DFT results

1. tetragonal AlCuSrN (No. 129): DFT (PBEsol) atomic volume 16.8 Å3/atom
2. tetragonal Ag$_{2}$RuSc$_{3}$(1 1 0) surface (No. 123), 9.2 Å thick film: TASK density of states within about 0.2 eV of the Fermi energy 0.689 states/eV per atom